DFT-r2SCAN gives ZrGe (Pnma) (at 8 GPa) a DOS near EF (about ±0.2 eV) of 0.211 states/eV per atom.
DFT-PBEsol gives Pt3CoGe4 (Pm) a DOS near EF (about ±0.2 eV) of 0.327 states/eV per atom, a shear modulus (VRH average) of 69.34 GPa, a VRH-averaged elastic modulus E of 183.4 GPa, a Poisson's ratio νH in the Hill approximation of 0.322, a polycrystalline longitudinal sound velocity of 4.558 km/s and a S-wave velocity of the polycrystalline material of 2.334 km/s.
DFT-HSE06 gives D019 Ni3In (-1.6% uniaxial strain along [0001]) a DOS near EF (about ±0.2 eV) of 0.363 states/eV per atom, a spin polarization near the Fermi level of -31.80 % and a highest spin magnetic moment among all atomic sites of 0.657 Bohr magnetons.
DFT-PBEsol predicts that Mn3Fe2Co2 (R3m) (+1% biaxial strain in the (0001) plane) has a DOS near EF (about ±0.2 eV) of 1.513 states/eV per atom, an E_strain of 4.291 meV/atom and a ⟨σ∥⟩ (tension positive) of 6.710 GPa.
DFT-r2SCAN predicts that CeGa (R-3m) has a DOS near EF (about ±0.2 eV) of 1.084 states/eV per atom, an average vF of 3.999 10⁵ m/s and a structural energy difference relative to the Cmcm form of 300.9 meV/atom.
PBEsol+SOC gives Pt3Ni (P4/mmm) (+0.8% uniaxial strain along [001]) a DOS near EF (about ±0.2 eV) of 1.538 states/eV per atom, a highest spin magnetic moment among all atomic sites of 0.616 Bohr magnetons and a maximum on-site orbital magnetic moment (absolute value) of 0.045 Bohr magnetons.
DFT (LDA) predicts that Co2IrNi3Ga2 (P-4m2) has a DOS near EF (about ±0.2 eV) of 0.853 states/eV per atom, a spin polarization near the Fermi level of -35.09 %, a shear modulus (VRH average) of 89.30 GPa, a VRH-averaged elastic modulus E of 238.3 GPa, a C11 of 315.1 GPa and a C12 of 190.7 GPa.
MS-B86bl predicts that HfVSi (P4/nmm) has a DOS near EF (about ±0.2 eV) of 0.435 states/eV per atom.
DFT-PBEsol gives Y2Rh5P2 (P4/mmm) (remark: doubtful) a DOS near EF (about ±0.2 eV) of 0.473 states/eV per atom.
DFT-PBEsol gives CaYCu2Ga (Imm2) (on the lattice of CaYIr2Ga) a DOS near EF (about ±0.2 eV) of 0.584 states/eV per atom.
SG4 predicts that Y3Pd2Mg (P4/mmm) (on the lattice of Y3Pd2Al) has a DOS near EF (about ±0.2 eV) of 0.722 states/eV per atom.
TM predicts that CuAuNiSn2 (P3m1) (on the lattice of CuAuAgSn2) has a DOS near EF (about ±0.2 eV) of 0.395 states/eV per atom.